Calculated properties

| Compound | Symmetry | Case | Functional | Result | expt. |
|---|---|---|---|---|---|
| cubic ZrV₄W | F-43m | under an applied pressure of 6 GPa | DFT (r2SCAN) | lattice constant a 7.072 Å; density 8.994 g/cm³; mean distance to the nearest neighbour 2.641 Å; shortest distance from V to its first shell of neighbours 2.496 Å; longest distance from V to its first shell of neighbours 2.504 Å; change in volume -2.891 % | - |
| tetragonal ordered Sr₀.₅Ca₁.₅Li | P4mm | - | hybrid DFT (HSE06) | density of states within about 0.2 eV of the Fermi level 0.785 states/eV per atom | - |
| blue gold (AuIn₂) | - | under uniaxial strain of +1.6% in the [111] direction, other dimensions fixed | DFT (LDA) | density of states within about 0.2 eV of the Fermi level 0.342 states/eV per atom; mean Fermi velocity 11.63 10⁵ m/s | - |
| orthorhombic FeCo | Amm2 | - | TASK | magnetic moment 2.19 μB per atom | FeCo (CsCl type (B2), Pm-3m): saturation moment per atom 2.35 μB (atomically ordered) |